With DFT-HSE06, we obtain for indium arsenide (Pbam) a calculated least direct gap of 0.43 eV and a calculated band gap with spin-orbit coupling of 0.32 eV. As measured, InAs (F-43m) has a band gap of 0.36 eV (300 K). As measured, InAs (phase not stated) has a band gap of 0.36 eV (direct, approximate value).

Calculations on Fe₃Pt(321) surface (Pm3̄n) with r2SCAN+rVV10 yield a surface energy of 2.61 J/m².

With DFT-r2SCAN, we obtain for SnSiSe4 (I-4) a volume of 29.6 Å³ per atom.

Calculations on MgCdZn₂Be₄Te₈ (P4̄) (start: r²SCAN, carriers: holes) with G₀W₀@r2SCAN, with spin-orbit coupling where it matters, averaged at 300 K, over all directions yield a mean hole mass by G0W0 of 0.55 mₑ.

With DFT-HSE06, we obtain for Ba₇Pb(O₂)₈ (I4/mmm) an energy of formation of -1.71 eV per atom.

Calculations on PbLa8Ta3O21 (C2/m) with r2SCANh yield a calculated band gap with spin-orbit coupling of 2.33 eV, a density of 7.40 g/cm³ and an energy above competing phases of 28 meV/atom.

Calculations on AlGeTaO₆ (P4₂nm) with r2SCAN+rVV10 yield a volume of 9.9 Å³ per atom.

With DFT-HSE06, we obtain for Bi₂Mg₈O₁₁ (P1̄) a calculated least direct gap of 2.75 eV, a density of 5.57 g/cm³ and an energy above competing phases of 40 meV/atom.

With DFT-PBEsol, we obtain for LaCu₃O₄ (Pm3̄n) a net moment of 0.00 μB per atom.

With DFT-HSE06, we obtain for V₃Si₂O₈ (Cmce) a calculated least direct gap of 1.88 eV, a density of 4.28 g/cm³ and an energy above competing phases of 50 meV/atom.

Calculations on Ba₃Be₂ZnSi₃ (P6̄2m) with DFT-r2SCAN yield a mean energy of a set of vacancies of 1.68 eV.

With DFT-r2SCAN, we obtain for ScGa₃O₆ (P2₁/m) a net moment of 0.00 μB per atom.